Simulation summary

formula  symmetry  case  method  remark  result
Cu3Sn  Pmmn  cleavage on the (100) plane, D0a structure, axes b < c < a, cut between atomic planes 1.35 Å apart, with Cu and Sn outermost on one side and Cu on the other  r2SCAN  -  rigid-body separation energy E_sep at a crack opening of 0.15 Å 0.082 J m⁻²; rigid-body separation energy E_sep at a crack opening of 0.3 Å 0.251 J m⁻²; rigid-body separation energy E_sep at a crack opening of 0.45 Å 0.462 J m⁻²; rigid-body separation energy E_sep at a crack opening of 0.6 Å 0.690 J m⁻²; rigid-body separation energy E_sep at a crack opening of 0.8 Å 0.995 J m⁻²; rigid-body separation energy E_sep at a crack opening of 1.05 Å 1.346 J m⁻²
ruthenium metal  P63/mmc  cleavage through a sheet of Al on Ru sites in the (0001) plane, 15.79 Al per nm² or 1 per primitive cell of the plane, neutral cell, cut between atomic planes 2.13 Å apart  r2SCAN  -  rigid-body separation energy E_sep at a crack opening of 2.2 Å 4.825 J m⁻²; rigid separation energy in the large-separation limit 5.157 J m⁻²
Ir  Fm-3m  cleavage through a sheet of interstitial H in the (111) plane, 31.27 H per nm² or 2 per primitive cell of the plane, neutral cell, cut between atomic planes 2.22 Å apart  r2SCAN  the guests by themselves already part the crystal  rigid-body separation energy E_sep at a crack opening of 0.25 Å 0.008 J m⁻²; rigid-body separation energy E_sep at a crack opening of 0.45 Å 0.027 J m⁻²; rigid-body separation energy E_sep at a crack opening of 0.58 Å 0.041 J m⁻²; rigid-body separation energy E_sep at a crack opening of 0.65 Å 0.049 J m⁻²; rigid-body separation energy E_sep at a crack opening of 0.9 Å 0.075 J m⁻²; rigid-body separation energy E_sep at a crack opening of 1.4 Å 0.115 J m⁻²
Rh  Fm-3m  cleavage through a sheet of Sb on Rh sites in the (111) plane, 4.0 Sb per nm² or 1 per 4 primitive cells of the plane, neutral cell, cut between atomic planes 2.19 Å apart  r2SCAN  -  rigid-body separation energy E_sep at a crack opening of 0.25 Å 0.367 J m⁻²; rigid-body separation energy E_sep at a crack opening of 0.45 Å 0.906 J m⁻²; rigid-body separation energy E_sep at a crack opening of 0.65 Å 1.455 J m⁻²; rigid-body separation energy E_sep at a crack opening of 0.9 Å 2.051 J m⁻²; rigid-body separation energy E_sep at a crack opening of 1.4 Å 2.869 J m⁻²; rigid-body separation energy E_sep at a crack opening of 2.2 Å 3.443 J m⁻²
titanium mononitride  Fm-3m  cleavage through a sheet of Al on Ti sites in the (100) plane, 2.79 Al per nm² or 1 per 4 primitive cells of the plane, neutral cell, cut between atomic planes 2.12 Å apart, with Ti and N outermost on both sides  r2SCAN  -  rigid-body separation energy E_sep at a crack opening of 2.2 Å 3.357 J m⁻²; rigid separation energy in the large-separation limit 3.622 J m⁻²